According to r²SCAN, ZrTaP [Pnma, No. 62] has an optical reflectivity R at 450 nm of 51 %, an optical reflectivity R at 550 nm of 54 %, an optical reflectivity R at 633 nm of 55 % and an optical reflectivity R at 650 nm of 54 %.
According to r²SCAN+rVV10, C4H10CaN8O6 [P-1] has a number of electrons in occupied 1s states per H atom of 0.4 and a band center ε_1s − E_VBM of occupied H states of -7.53 eV.
According to r²SCAN, CaRhPtGa2 [P4/nmm, No. 129] has an electric field gradient Vzz at Ca of 0.17 ×10²¹ V/m², an asymmetry parameter of the electric field gradient at Ca of 0.00, a Ca quadrupolar coupling magnitude of 0.167 MHz, a highest Ca NQR frequency of 0.036 MHz, an electric field gradient Vzz at Rh of 8.76 ×10²¹ V/m² and an asymmetry parameter of the electric field gradient at Rh of 0.00.
At the r²SCAN+rVV10 level, MgTlP [R-3m, No. 166] shows a computed E_gap with SO coupling of 0.00 eV.
At the r²SCAN+U level, Ba2GaMoO6 [I4/mmm, No. 139] shows an enthalpy of formation of -2.6 eV atom⁻¹.
According to r²SCAN+U+rVV10, C4H12Mo5N2O16 [C2/c, No. 15] has a computed minimum direct band gap of 3.34 eV.
According to r²SCAN+U, K2Mn3O7 [P-1, No. 2] has an enthalpy of formation of -1.9 eV atom⁻¹.
According to r²SCAN, YFe2C2 [I4/mmm, No. 139] has a shear modulus of 93.8 GPa, an E-modulus of 239 GPa, a Poisson's ratio of 0.28, a ρ_calc of 6.65 g/cc, a bulk modulus −V(∂P/∂V) of 176 GPa and an A^U of 1.0.